{"compound": "CuHf6Zn5", "space_group": "#71", "system": "(001) facet, 6.9 Å film", "method": "r2SCAN+SOC", "calculated energy gap [eV]": 0.00}
{"compound": "Ag3Mg", "system": "(0001) surface slab, about 7 Å thick, with Cd for the outermost Ag", "method": "HISS", "remark": "doubtful", "workfunction [eV]": 4.19}
{"compound": "CaRbSb", "space_group": "#129", "system": "(100) facet, 8.0 Å film", "method": "r²SCAN", "surface energy per unit area [J/m^2]": 0.48}
{"compound": "Co2Ge", "space_group": "P4/nmm", "system": "(001) surface, 17.5 Å film", "method": "HSE", "magnetization M [μB/atom]": 1.18}